tetragonal VCo$_{3}$Al$_{2}$ in P4/mmm | GGA-PBEsol | polycrystalline shear wave velocity 3.636 km/s | θ$_{D}$ from the mean sound velocity 536.8 K
monoclinic TlAuI$_{2}$ in C2/m | GGA-PBEsol | polycrystalline shear wave velocity 0.785 km/s | θ$_{D}$ from the mean sound velocity 77.17 K
monoclinic Rb$_{2}$YScSe$_{4}$ in P2/m | GGA-PBEsol | polycrystalline shear wave velocity 2.346 km/s | θ$_{D}$ from the mean sound velocity 254.8 K
monoclinic Cd$_{6}$S$_{2}$TeSe$_{3}$ in Cm | GGA-PBEsol | polycrystalline shear wave velocity 1.691 km/s | θ$_{D}$ from the mean sound velocity 187.0 K
cubic Nb in Fd$\bar{3}$m | GGA-PBEsol | polycrystalline shear wave velocity 2.427 km/s | θ$_{D}$ from the mean sound velocity 309.8 K; vs expt.: Nb (Im-3m): transverse speed of sound = 2.1 km/s (polycrystal, 293 K), Debye temperature = 276 K (calorimetric, limit T to 0 K)
ScLaO3 in C2/c | GGA-PBEsol | polycrystalline shear wave velocity 3.637 km/s | θ$_{D}$ from the mean sound velocity 512.6 K
BaSr3Pt4Ni4 in Pmm2 | MACE-MPA-0 (machine-learned potential) | polycrystalline shear wave velocity 1.919 km/s | θ$_{D}$ from the mean sound velocity 238.8 K
cubic La$_{3}$Y in Pm$\bar{3}$m | GGA-PBEsol | polycrystalline shear wave velocity 1.798 km/s | θ$_{D}$ from the mean sound velocity 184.1 K; vs expt.: La0.75Y0.25 (alloy, dhcp, P63/mmc): Debye temperature = 170 K